Simulation summary

Compound & System & Theory & Remark & Energy change from the bare film (per O added as a peroxide, taking up O2, negative if favorable) [eV] \\
\hline
unsupported 8-cation-layer (101) slab cleaved from ferroelectric o-Hf$_{0.5}$Zr$_{0.5}$O$_{2}$ (Pca21) & peroxide-forming O adatoms at a coverage of 1 per 37 Å² on each side, polar axis along [001], Hf and Zr on alternating planes & PBEsol on r²SCAN+rVV10 geometries & not checked against measurements; includes the effect of the field from its faces' net charge; the bare film is only metastable; it may have no barrier to the lower form; only metastable & -0.464 \\